AuLaSb$_{2}$ in No. 129 by GGA-PBEsol -> electron-phonon-coupling-weighted log-average phonon energy 9.1 meV, λ$_{L}$ (clean limit) 55 nm, clean-limit coherence length 759 nm, Fermi-surface variation of the superconducting energy gap Δ 110 %, λ × mean-squared phonon energy 66 meV²
AlLa in No. 63 by GGA-PBEsol -> electron-phonon-coupling-weighted log-average phonon energy 11.8 meV, λ × mean-squared phonon energy 64 meV²
KPb2 in P63/mmc by GGA-PBEsol -> electron-phonon-coupling-weighted log-average phonon energy 5.6 meV, λ$_{L}$ (clean limit) 59 nm, clean-limit coherence length 584 nm, Fermi-surface variation of the superconducting energy gap Δ 32 %, λ × mean-squared phonon energy 27 meV²
half-Heusler AuLiSb by GGA-PBEsol -> electron-phonon-coupling-weighted log-average phonon energy 10.1 meV, λ$_{L}$ (clean limit) 37 nm, clean-limit coherence length 3471 nm, λ × mean-squared phonon energy 117 meV²
Ga$_{2}$Tc$_{4}$Ac in No. 65 by GGA-PBEsol -> electron-phonon-coupling-weighted log-average phonon energy 16.7 meV, λ$_{L}$ (clean limit) 67 nm, clean-limit coherence length 54 nm, Fermi-surface variation of the superconducting energy gap Δ 64 %, λ × mean-squared phonon energy 294 meV²
Ti$_{5}$ON$_{4}$ in No. 166 by GGA-PBEsol -> electron-phonon-coupling-weighted log-average phonon energy 25.8 meV, λ$_{L}$ (clean limit) 45 nm, clean-limit coherence length 16 nm, Fermi-surface variation of the superconducting energy gap Δ 43 %, λ × mean-squared phonon energy 1338 meV²
CaSn3 in Pm-3m by GGA-PBEsol -> electron-phonon-coupling-weighted log-average phonon energy 9.7 meV, λ$_{L}$ (clean limit) 46 nm, clean-limit coherence length 8154 nm, λ × mean-squared phonon energy 51 meV²
β-Pd$_{3}$Mg in No. 221 by GGA-PBEsol -> electron-phonon-coupling-weighted log-average phonon energy 13.1 meV, λ × mean-squared phonon energy 67 meV²
NiAs-type SnCu by GGA-PBEsol -> electron-phonon-coupling-weighted log-average phonon energy 11.2 meV, λ × mean-squared phonon energy 59 meV²
Zn$_{2}$KAs$_{2}$ in No. 139 by GGA-PBEsol -> electron-phonon-coupling-weighted log-average phonon energy 8.0 meV, λ × mean-squared phonon energy 58 meV²
ZnRa$_{2}$Si in No. 194 by GGA-PBEsol -> electron-phonon-coupling-weighted log-average phonon energy 8.5 meV, λ × mean-squared phonon energy 62 meV²
Ga$_{3}$Pa in No. 221 by GGA-PBEsol -> electron-phonon-coupling-weighted log-average phonon energy 13.5 meV, λ × mean-squared phonon energy 81 meV²
Ti$_{2}$PH$_{2}$ in No. 164 by GGA-PBEsol -> electron-phonon-coupling-weighted log-average phonon energy 31.3 meV, λ × mean-squared phonon energy 722 meV²
Cu$_{2}$TeSe in No. 99 by GGA-PBEsol -> electron-phonon-coupling-weighted log-average phonon energy 10.1 meV, λ$_{L}$ (clean limit) 49 nm, clean-limit coherence length 994 nm, λ × mean-squared phonon energy 90 meV²
PdMoHf$_{4}$ in No. 123 by GGA-PBEsol -> electron-phonon-coupling-weighted log-average phonon energy 10.2 meV, λ$_{L}$ (clean limit) 63 nm, clean-limit coherence length 30 nm, Fermi-surface variation of the superconducting energy gap Δ 68 %, λ × mean-squared phonon energy 157 meV²
BiBa$_{2}$ in No. 139 by GGA-PBEsol -> electron-phonon-coupling-weighted log-average phonon energy 5.6 meV, λ$_{L}$ (clean limit) 122 nm, clean-limit coherence length 632 nm, λ × mean-squared phonon energy 20 meV²
IrMg$_{2}$H$_{4}$ in No. 12 by GGA-PBEsol -> electron-phonon-coupling-weighted log-average phonon energy 27.7 meV, λ$_{L}$ (clean limit) 64 nm, clean-limit coherence length 92 nm, Fermi-surface variation of the superconducting energy gap Δ 94 %, λ × mean-squared phonon energy 1300 meV²
orthorhombic OsB2 in Pmmn by GGA-PBEsol -> electron-phonon-coupling-weighted log-average phonon energy 21.6 meV, λ$_{L}$ (clean limit) 52 nm, clean-limit coherence length 580 nm, Fermi-surface variation of the superconducting energy gap Δ 41 %, λ × mean-squared phonon energy 703 meV²
φ-AgIn2 in I4/mcm by GGA-PBEsol -> electron-phonon-coupling-weighted log-average phonon energy 8.0 meV, λ$_{L}$ (clean limit) 31 nm, clean-limit coherence length 721 nm, Fermi-surface variation of the superconducting energy gap Δ 38 %, λ × mean-squared phonon energy 56 meV²
Pd$_{3}$NaH$_{2}$ in No. 65 by GGA-PBEsol -> electron-phonon-coupling-weighted log-average phonon energy 14.8 meV, λ$_{L}$ (clean limit) 50 nm, clean-limit coherence length 4322 nm, λ × mean-squared phonon energy 1299 meV²
RhPo2 in Pa-3 by GGA-PBEsol -> electron-phonon-coupling-weighted log-average phonon energy 9.0 meV, λ$_{L}$ (clean limit) 64 nm, clean-limit coherence length 133 nm, Fermi-surface variation of the superconducting energy gap Δ 88 %, λ × mean-squared phonon energy 93 meV²
BeNbSi in No. 194 by GGA-PBEsol -> electron-phonon-coupling-weighted log-average phonon energy 22.4 meV, λ$_{L}$ (clean limit) 45 nm, clean-limit coherence length 1682 nm, λ × mean-squared phonon energy 369 meV²
BeNb$_{2}$ in No. 140 by GGA-PBEsol -> electron-phonon-coupling-weighted log-average phonon energy 18.0 meV, λ$_{L}$ (clean limit) 57 nm, clean-limit coherence length 113 nm, Fermi-surface variation of the superconducting energy gap Δ 53 %, λ × mean-squared phonon energy 351 meV²
ZrHS in No. 187 by GGA-PBEsol -> electron-phonon-coupling-weighted log-average phonon energy 16.9 meV, λ$_{L}$ (clean limit) 58 nm, clean-limit coherence length 6 nm, Fermi-surface variation of the superconducting energy gap Δ 42 %, λ × mean-squared phonon energy 3626 meV²
LaYTe in I4/mmm by GGA-PBEsol -> electron-phonon-coupling-weighted log-average phonon energy 10.6 meV, λ$_{L}$ (clean limit) 67 nm, clean-limit coherence length 53 nm, Fermi-surface variation of the superconducting energy gap Δ 113 %, λ × mean-squared phonon energy 123 meV²
L21 AlCu$_{2}$Sc by GGA-PBEsol -> electron-phonon-coupling-weighted log-average phonon energy 14.8 meV, λ × mean-squared phonon energy 127 meV²
Tl$_{2}$LaSr in No. 225 by GGA-PBEsol -> electron-phonon-coupling-weighted log-average phonon energy 5.9 meV, λ$_{L}$ (clean limit) 57 nm, clean-limit coherence length 172 nm, Fermi-surface variation of the superconducting energy gap Δ 14 %, λ × mean-squared phonon energy 44 meV²
AgRaO$_{2}$ in No. 123 by GGA-PBEsol -> electron-phonon-coupling-weighted log-average phonon energy 29.7 meV, λ × mean-squared phonon energy 342 meV²
ScNb2As in Cmcm by GGA-PBEsol -> electron-phonon-coupling-weighted log-average phonon energy 20.5 meV, λ × mean-squared phonon energy 171 meV², thermodynamic critical field μ₀H_c(T = 0 K) 0 mT
Nb$_{3}$Zr in No. 129 by GGA-PBEsol -> electron-phonon-coupling-weighted log-average phonon energy 11.2 meV, λ$_{L}$ (clean limit) 53 nm, clean-limit coherence length 9 nm, Fermi-surface variation of the superconducting energy gap Δ 17 %, λ × mean-squared phonon energy 362 meV²
Rh$_{6}$YSi$_{3}$P in No. 187 by GGA-PBEsol -> electron-phonon-coupling-weighted log-average phonon energy 21.4 meV, λ × mean-squared phonon energy 137 meV²
Rh$_{4}$AcCa in No. 216 by GGA-PBEsol -> electron-phonon-coupling-weighted log-average phonon energy 13.1 meV, λ$_{L}$ (clean limit) 59 nm, clean-limit coherence length 426 nm, λ × mean-squared phonon energy 102 meV²